{"compound": "Sr₂BaO₃", "space_group": "P3̄m1", "method": "HLE16", "remark": "doubtful", "directionally averaged hole effective mass (harmonic mean) [mₑ]": 1.528}
{"compound": "ZnPb₃Te₄", "space_group": "C2/m", "method": "r²SCAN", "remark": "doubtful: the gap is so narrow that the bands may be inverted", "directionally averaged hole effective mass (harmonic mean) [mₑ]": 0.148}
{"compound": "TiZr₂Zn₃N₆", "space_group": "P31m", "method": "PBEsol", "directionally averaged hole effective mass (harmonic mean) [mₑ]": 0.470, "Voigt–Reuss–Hill shear modulus [GPa]": 80.36, "Hill-averaged Young's modulus [GPa]": 211.5, "Γ-point frequency of the computational cell's topmost phonon branch [cm⁻¹]": 681.8, "ΔH_mix relative to ZnZrN₂ (P3m1) and ZnTiN₂ (P3m1) [meV atom⁻¹]": 8.978, "Poisson's ratio (Voigt–Reuss–Hill average)": 0.316}
{"compound": "K₂RbP", "space_group": "Fm3̄m", "method": "r²SCAN", "remark": "doubtful", "directionally averaged hole effective mass (harmonic mean) [mₑ]": 1.165}
{"compound": "ZrSi3C4", "space_group": "P-4m2", "method": "AK13", "directionally averaged hole effective mass (harmonic mean) [mₑ]": 0.817}
{"compound": "Bi₂Pb₃Te₆", "space_group": "R3̄m", "method": "rVV10", "directionally averaged hole effective mass (harmonic mean) [mₑ]": 0.128, "Voigt–Reuss–Hill shear modulus [GPa]": 21.59, "Hill-averaged Young's modulus [GPa]": 54.24, "elastic modulus C11 [GPa]": 69.18, "elastic modulus C12 [GPa]": 18.62}
{"compound": "Al₂MgGeO₆", "space_group": "R3", "method": "PBEsol", "directionally averaged hole effective mass (harmonic mean) [mₑ]": 2.069, "Voigt–Reuss–Hill shear modulus [GPa]": 125.0, "Hill-averaged Young's modulus [GPa]": 313.1, "elastic modulus C11 [GPa]": 401.4, "elastic modulus C12 [GPa]": 147.3}
{"compound": "KHBr₂", "space_group": "P6₃/mmc", "method": "rMGGAC", "directionally averaged hole effective mass (harmonic mean) [mₑ]": 1.674}